Computed values

With r2SCAN+rVV10 shifted to the HSE06 gap, we obtain for C28H22CuN8O6 in P-1 a refractive index at long wavelengths of 1.83, an electronic permittivity of 3.35, a refractive index at 589 nm of 1.89, a birefringence at long wavelengths of 0.517, a birefringence at 589 nm of 0.589 and a Abbe number of 20.